{"formula": "Mg2Au3PaO6", "sg": "C2/m", "case": "gap: HSE06, wavelength: 589, thickness: 500", "xc": "DFT (r2SCAN)", "calculated Kane energy parameter of the lowest vertical band-to-band transition [eV]": 0.15}
{"formula": "Pt₃Zr₂Na", "sg": "Cmcm", "case": "no spin", "xc": "r2SCAN+rVV10", "crystal density [g/cm3]": 11.21, "cohesive energy per atom [eV atom⁻¹]": 6.07, "N(EF) [per eV per atom]": 0.379}
{"formula": "Hf4CS", "sg": "Pnma", "case": "(100) surface", "xc": "DFT (r2SCAN)", "surface energy γ [J/m2]": 1.33}
{"formula": "Ge: germanium with 2 C added and 3 Ge removed, structure 9bc8b5", "xc": "PBEsol", "energy referenced to the starting point [eV]": -0.25}
{"formula": "Li₂GeMoO₆", "sg": "R3", "xc": "r2SCAN+rVV10", "E_form [eV atom⁻¹]": -2.11}
{"formula": "RuThSi", "sg": "P4/nmm", "case": "(001)-oriented surface", "xc": "RPBE", "dissociative adsorption barrier of gas-phase H₂ (RPBE) [eV]": 0.35, "transition-state energy ETS for dissociative adsorption of H₂ with the RPBE functional [eV]": 0.35, "dissociative chemisorption energy of H₂ with fragments on neighbouring sites at the RPBE level [eV]": -0.10}
{"formula": "La2GaAlO6", "sg": "R-3", "xc": "DFT (r2SCAN)", "crystal density [g/cm3]": 6.89, "decomposition energy (negative if stable) [meV atom⁻¹]": 4, "cohesive energy per atom [eV atom⁻¹]": 6.42}
{"formula": "Mg3BN3", "sg": "P63/mmc", "xc": "mBJ", "calculated difference between the lowest direct gap and the fundamental band gap in mBJ [eV]": 0.00}